Pr2Te4O11 in C2/c
functional: vdW-DF-cx
formation energy: -1.89 eV per atom

K3Mo10O30 in C2/m, no. 12
functional: AM05
lattice constant a: 19.088 Å
lattice constant b: 7.532 Å
lattice constant c: 10.243 Å
cell angle β: 120.30 degrees